{"compound": "Cu", "space_group": "Fm-3m", "system": "ordered alloy with Nb on 1 of 16 Cu sites, neutral Cu15Nb cell of symmetry Im-3m", "method": "RPBE", "average lattice parameter a referred to the host unit cell [Å]": 3.721}
{"compound": "Mo", "space_group": "Im-3m", "system": "periodically ordered alloy containing 1 Pt_Mo per 16 Mo lattice sites, charge-neutral Mo15Pt cell with Pm-3m symmetry", "method": "RPBE", "average lattice parameter a referred to the host unit cell [Å]": 3.177}
{"compound": "Ru", "space_group": "P63/mmc", "system": "periodically ordered alloy containing 1 Nb_Ru per 16 Ru lattice sites, charge-neutral Ru15Nb cell with P-6m2 symmetry", "method": "r2SCAN", "average lattice parameter a referred to the host unit cell [Å]": 2.717, "average lattice constant ⟨c⟩ in terms of the host cell [Å]": 4.298}